Calculated properties

BiSe₂ (C2/m, No. 12), point defect Br_{Se}, atomic position 4i: 0.31, 0, 0.38
functional: HSE06
(+/0) donor level above the valence band: 0.79 eV
(+/0) donor level below the conduction band: 0.00 eV